Computed values

When HgCdSSe (Pmm2) is calculated with DFT-PBEsol, the lowest optical phonon at the zone centre (negative if imaginary) is 29.48 cm⁻¹, the mean lattice thermal conductivity at 300 K is 1.686 W/(m K) and the mean lattice thermal conductivity at 300 K with a single isotope of each element is 1.703 W/(m K).

We ran DFT (r2SCAN) on TlRb2NaF6 (R-3) (ε_biax = -2.25% in the (0001) plane, all other strains zero) and found that its mean distance to the nearest neighbour is 2.310 Å, its shortest distance from Na to its first shell of neighbours is 2.188 Å and its longest distance from Na to its first shell of neighbours is 2.188 Å.